{"formula": "Ba2 Ca1 O6 W1", "sg": "I4/m", "xc": "DFT-r2SCAN", "E_f [eV atom⁻¹]": -3.07}
{"formula": "CaCuO2", "sg": "P4/mmm", "case": "neutral Ca vacancy, 32-atom cell", "xc": "DFT-PBEsol", "mean density of states in a window of roughly ±0.4 eV centred on EF [states/eV per atom]": 0.329}
{"formula": "4H-SiC (10-10) surface", "case": "d_slab = 10.7 Å, hydrogen termination", "xc": "HSE06@PBE", "calculated energy gap [eV]": 3.57, "lab value": "bulk SiC (4H, P63mc): band gap = 3.23 eV (indirect)"}
{"formula": "ordered SrZr0.5Ti0.5O3", "sg": "Fm-3m", "xc": "SevenNet-l3i5 (machine-learned potential)", "atomic volume [Å³/atom]": 13.5}
{"formula": "Ge1 Pd3 Pt1 Si3", "sg": "Pm", "xc": "DFT-PBEsol", "mean nearest-neighbour (NN) distance of platinum for a coordination number of 10 [Å]": 2.661, "mean nearest-neighbour (NN) distance of palladium for a coordination number of 10 [Å]": 2.674}
{"formula": "ordered ZnSe0.5S0.5", "sg": "P-4m2", "case": "neutral selenium monovacancy, 32-site supercell", "xc": "HSE06@PBE", "calculated width of the largest electronic gap close to EF [eV]": 2.566, "calculated ε(lowest unoccupied) − ε(highest occupied) [eV]": 2.566}
{"formula": "N3 Ti2 Zr1 (110) surface", "sg": "I4/mmm", "case": "8.7 Å thin film", "xc": "DFT-PBE", "work function [eV]": 2.47}
{"formula": "willemite-II Si3N4", "case": "carbon on the nitrogen site, 12.5% C-doped", "xc": "r2SCAN+rVV10", "calculated ε(lowest unoccupied) − ε(highest occupied) [eV]": 0.520}
{"formula": "LaTh3Zn2", "sg": "Fmm2", "case": "(110) surface, 7.3 Å film", "xc": "DFT-PBEsol", "surface energy [J/m^2]": 1.26}
{"formula": "ordered AlSe0.5S0.5 (100) surface", "sg": "Pmn2_1", "case": "7.5 Å thin film", "xc": "PBE0@PBE", "conduction band minimum below the vacuum level [eV]": 3.77}
{"formula": "Nb1 P1 (110) surface", "sg": "I4_1md", "case": "4.7 Å thin film", "xc": "DFT-PBE", "work function [eV]": 4.60}
{"formula": "ordered NiGe0.5Si0.5 (010) surface", "sg": "Pmc2_1", "case": "17.2 Å thin film", "xc": "DFT-PBEsol", "remark": "doubtful: it includes the strain energy of another functional's geometry", "surface energy [J/m^2]": 2.20}
{"formula": "Fe1 Nb1 Sb1 (110) surface", "sg": "F-43m", "case": "8.4 Å thin film", "xc": "DFT-r2SCAN", "remark": "doubtful", "work function [eV]": 4.15}
{"formula": "N6 Ta5 V1", "sg": "P-6", "xc": "DFT (LDA)", "atomic volume [Å³/atom]": 10.7}
{"formula": "In3PAsSb", "sg": "Imm2", "case": "(100) surface, 4.4 Å film", "xc": "DFT-HSE06", "conduction band minimum below the vacuum level [eV]": 3.44}
{"formula": "hcp Ag", "sg": "P63/mmc", "case": "(10-10) surface, 9.9 Å film", "xc": "DFT-PBEsol", "surface energy [J/m^2]": 1.01, "lab value": "Ag (Fm-3m): mean surface energy = 1.14 J/m² (crystal-vapour)"}